DFT results

At the PET-OMat-S (machine-learned potential) level, Sc2FeGaC (P4/mmm) (remark: without LO-TO splitting) shows a top optical phonon of 800 cm-1. According to r²SCAN, TaCo3 (Pmmn) has a net moment of 0.8 μB/atom. According to HSE, SnTiVN4 (Cmc2_1) has a density of states within about 0.4 eV of the Fermi level of 0.162 states/eV per atom. According to r²SCANh, SnGe4S3Te2 (I4mm) has a calculated band gap of 0.5 eV. At the r²SCAN+rVV10 level, germanium carbide (P6_3/mmc) (-2.4% strain applied along the [0001] axis) shows a lowest optical phonon at the zone centre (negative if imaginary) of 50.53 cm⁻¹. At the GGA-PBEsol level, MgAuAs (P6_3/mmc) shows an energy of formation of -0.2 eV/atom. At the GGA-PBEsol level, Au4InSn2Sb (I4/mmm) (remark: without LO-TO splitting) shows a top optical phonon of 144 cm-1. According to LDA, Al2GaPAs2 (Imm2) has a calculated band gap of 1.3 eV. At the HSEsol level, Ba2ScAgO4 (P4/mmm) shows a calculated smallest direct gap of 3.291 eV. According to vdW-DF3-opt2, CsLiCdSe2 (Cm) has a mean electron mass of 0.21 m_e. At the r²SCAN+D3(BJ) level, NbPtS2Se2 (Pm) (at 4 GPa) (remark: doubtful) shows a longest distance from Pt to its first shell of neighbours of 2.613 Å. At the GGA-PBEsol level, Zr4Pd5In (P4/mmm) (+1% strain applied along the [110] axis) shows a density of states within about 0.2 eV of the Fermi level of 0.911 states/eV per atom, an energy relative to the unstrained cell of 0.294 meV/atom and a uniaxial stress, positive in tension of 0.681 GPa. According to GGA-PBEsol, NbNi4 (I4/m) has a bulk modulus of 231 GPa. According to PET-OMat-S (machine-learned potential), PtSn4-type IrSn4 (+1% strain applied along the [001] axis) has an energy relative to the unstrained cell of 0.640 meV/atom and a uniaxial stress, positive in tension of 0.944 GPa. According to r²SCAN, PuRu (Pm-3m) (+1.6% strain applied along the [110] axis) (remark: doubtful; without LO-TO splitting) has a top optical phonon of 131 cm-1. At the r²SCAN level, HfTiFe3Sb2 (Cm) (ordered, space group Cm) (remark: doubtful) shows a mean electron mass of 3.64 m_e. According to SCAN+rVV10, KHgCl3 (Pm-3m) has an energy of formation of -1.3 eV/atom. Experimentally, KHgCl3 (phase not stated) has a formation enthalpy of -671.1 kJ/mol. At the vdW-DF2 level, lithium orthoantimonate (I4/mmm) shows a mean electron mass of 0.53 m_e. According to r²SCAN+D3(BJ), ordered In0.5Ga0.5Cl3 (C2) has a volume of 25 Å³/atom. At the MGGAC level, Co2FeSi (Fm-3m) (+1.5% strain applied along the [111] axis) shows a calculated band gap of 0.0 eV. According to SevenNet-0 (machine-learned potential), Co2Pt5Ni5 (C2/m) has a lowest optical phonon at the zone centre (negative if imaginary) of 75.41 cm⁻¹. At the r²SCAN+D3(BJ) level, AlPS2Se2 (P1) shows a mean electron mass of 0.69 m_e. At the r²SCAN+rVV10 level, Pt2Pd8MgInGe2 (I4/mmm) shows a density of states within about 0.4 eV of the Fermi level of 0.581 states/eV per atom. According to HSE, MgAg2SnSe4 (I-42m) (-0.75% biaxial strain in the (110) plane) has a calculated band gap of 1.1 eV.